Calculated properties

At the HSE06 ΔSCF on r2SCAN+rVV10 geometries level, a surface Al atom (bonded to 3 N, and to C of the adsorbate; 1.7 Å below the adsorbate-free surface's top heavy atom) beside intact adsorbed InMe3 on AlN(0001), with three F for every four top Al atoms (coverage 1.00 per nm²) (remark: its lab check passed, but had no case like this; the slab has an unscreened polarization field; partly dissociated, with a bond stretched by over 18%; the slab's own field lowers the top's lines by roughly 0.55 eV against the substrate's; its calibration, in a metal, may not carry over; at best metastable, as a reacted form is lower; a bond of the surface opens) shows a BE(Al 2p3/2) relative to E_vac of the surface prior to adsorption (single-line experimental calibration) of 79.34 eV. According to r2SCAN ΔSCF on r2SCAN+rVV10 geometries, a surface Al atom (bonded to 2 F and 3 O, and to C of the adsorbate; 0.8 Å below the adsorbate-free surface's top heavy atom) beside reacted CH2 (turned into CH2F (with F from the slab, on Al)) on fluorine-terminated alpha-Al2O3(0001) with 15.3 bridging fluorine atoms per square nanometer (at a coverage of 0.73/nm²) (remark: its lab check passed, but had no case like this; its calibration, in a metal, may not carry over; other products may be lower) has a BE(Al 2p3/2) relative to E_vac of the surface prior to adsorption (single-line experimental calibration) of 81.25 eV. At the RPBE ΔSCF on r2SCAN+rVV10 geometries level, an Al atom (in AlCl2; bonded to 2 Cl, and to 2 Al of the surface) of the adsorbed product of the step AlCl3 → AlCl2* + Cl* on clean Al(111) (at a coverage of 0.91/nm²) (remark: its lab check passed, but had no case like this; the product may have lower forms) shows a BE(Al 2p3/2) relative to the Fermi edge with single-line experimental calibration of 73.40 eV and a binding energy offset of the aluminum 2p3/2 photoemission peak from the substrate's own peak of 0.76 eV. At the r2SCAN ΔSCF on r2SCAN+rVV10 geometries level, an Al atom (bonded to C and 2 Cl, and to 2 Mo of the surface) of intact adsorbed AlMeCl2 on bare Mo(110) (coverage 0.89 per nm²) (remark: its lab check passed, but had no case like this; its calibration, in a metal, may not carry over; at best metastable, as a reacted form is lower) shows a BE(Al 2p3/2) relative to the Fermi edge with single-line experimental calibration of 73.21 eV. According to HSE06 ΔSCF on r2SCAN+rVV10 geometries, an Al atom (bonded to 3 N, and to O of the surface) of intact adsorbed Al(NMe2)3 on amorphous HfO2 surface with OH at an areal density of 6.7 nm⁻² (at a coverage of 0.84/nm²) (remark: its lab check passed, but had no case like this; one small patch, and a learned potential made the glass; its calibration, in a metal, may not carry over; at best metastable, as a reacted form is lower) has a BE(Al 2p3/2) relative to E_vac of the surface prior to adsorption (single-line experimental calibration) of 78.09 eV. At the r2SCAN ΔSCF on r2SCAN+rVV10 geometries level, an Al atom (in C2H6Al; bonded to 2 C, and to 2 O of the surface) of the adsorbed product of the step O-H* + AlMe3 → O-AlMe2* + CH4 on (0001) surface of α-quartz (SiO2) with 9.7 geminal silanol groups per nm² (at a coverage of 0.70/nm²) (remark: its lab check passed, but had no case like this; its calibration, in a metal, may not carry over; the product may have lower forms) shows a BE(Al 2p3/2) relative to E_vac of the surface prior to adsorption (single-line experimental calibration) of 78.73 eV. At the r2SCAN ΔSCF on r2SCAN+rVV10 geometries level, an Al atom (bonded to 3 C, and to O of the surface) of intact adsorbed AlEt3 on pristine anatase TiO2(101) (at a coverage of 0.86/nm²) (remark: its lab check passed, but had no case like this; its calibration, in a metal, may not carry over; at best metastable, as a reacted form is lower) shows a BE(Al 2p3/2) relative to E_vac of the surface prior to adsorption (single-line experimental calibration) of 77.55 eV.